Cd2BiSbO6 in R3
functional: revTPSS
remark: doubtful: it includes the strain energy of another functional's geometry
energy of mixing ΔE_mix (reference states: CdBiO3 and CdSbO3, both in space group R3): -133.4 meV atom⁻¹

Ca2MgO3 in #71, P substitutional on O (P_O) (site 2 of 2), 1 in 15
functional: DFT (PBEsol)
cell spin magnetic moment: 1 μ_B
maximum atom-resolved spin moment: 0.381 μ_B

HfZr2MoC4 in #160, Mn substitutional on Mo (Mn_Mo), 1 in 4
functional: DFT (PBEsol)
substitution energy: 1.2 eV

K2SBrCl5 in #107
functional: PBEsol+D3(BJ)
calculated band-gap energy: 1.5 eV

RaCd2As2(11-20) slab in #164, 4.5 Å film
functional: hybrid DFT (HSE06)
surface energy γ: 0.5 J m⁻²

ZrGe2O6(10-11) slab in #162, 12.4 Å film
functional: DFT-LDA
remark: doubtful: it includes the strain energy of another functional's geometry
surface energy γ: 1.4 J m⁻²

InSnBr3 in #161, Pb substitutional on In (Pb_In), 1 in 6
functional: DFT (PBEsol)
lattice parameter a: 7.755 Å
lattice parameter c: 20.83 Å
mean dopant–neighbour distance over the 6 closest atoms: 3.053 Å
atomic volume change ΔΩ/Ω0: 0.213 %

BeZn3Se2S2 in #35
functional: AM05+U
average electron effective mass: 0.24 m_0

KGeVCl6 in P312, (11-20) surface, 9.8 Å film
functional: DFT (PBEsol)
surface energy γ: 0.2 J m⁻²

Fr2KAlCl6(110) slab in #225, 7.5 Å film
functional: DFT (PBEsol)
ionisation energy: 6.2 eV

As2Se5 in #43, Sb substitutional on Se (Sb_Se) (next to 1 As and 1 Se), 1 in 20
functional: DFT-LDA
remark: doubtful
cell spin magnetic moment: 1 μ_B
maximum atom-resolved spin moment: 0.655 μ_B

Ca6Mg2N in #225, neutral Ca vacancy defect (Vac_Ca), 36-atom cell, from the pure elements
functional: rMS-RPBEl
remark: doubtful: it includes the strain energy of another functional's geometry
formation energy: 1.2 eV

Rh6CoCuGa8 in #139
functional: MACE-MPA-0 (machine-learned potential)
average volume per atom: 14 Å³ per atom

Hg2Zn5Se2Te5 in P1, neutral Hg interstitial, 28-atom cell
functional: hybrid DFT (HSE06)
calculated width of the largest electronic gap close to EF: 0.929 eV
calculated energy of the lowest unoccupied state relative to the highest occupied state: 0.929 eV

SrCuZn in #189
functional: DFT-LDA
electronic density of states near the Fermi level (within about 0.4 eV): 0.587 states/eV per atom

Nb2IrPdSi2 in Pmc21
functional: hybrid DFT (HSE06)
calculated band-gap energy: 0.0 eV

K2NaLi3Ni2O4 in #21
functional: DFT (PBEsol)
mean Li–neighbor distance (4 nearest neighbors): 2.134 Å

Sc6RhAs2 in #189
functional: r²SCAN+SOC
electronic density of states near the Fermi level (within about 0.2 eV): 1.271 states/eV per atom

BaTlSb(10-10) slab in #186, 4.2 Å film
functional: DFT (PBEsol)
calculated band-gap energy: 0.5 eV

Ag3CuAl2 in P4mm, (110) surface, 6.4 Å film
functional: GAM
work function Φ: 4.2 eV

SiS2 in #14, Pb substitutional on Si (Pb_Si), 1 in 12
functional: rVV10
calculated energy of the lowest unoccupied state relative to the highest occupied state: 1.329 eV

CoNi3Cu2Al6 in #38, neutral Ni vacancy defect (Vac_Ni) (site 1 of 3), 24-atom cell, from the pure elements
functional: DFT (r2SCAN)
formation energy: 1.3 eV

Ti4NiAl7 in Immm, (001) surface, 12.0 Å film
functional: DFT (r2SCAN)
electronic density of states near the Fermi level (within about 0.2 eV): 0.656 states/eV per atom

MnCoNi2 in P4/mmm, Fe substituting for Co, 25% Fe
functional: DFT (PBEsol)
electronic density of states near the Fermi level (within about 0.4 eV): 1.313 states/eV per atom
degree of spin polarisation around EF: 16.43 %
cell spin magnetic moment: 19.56 μ_B
maximum atom-resolved spin moment: 2.595 μ_B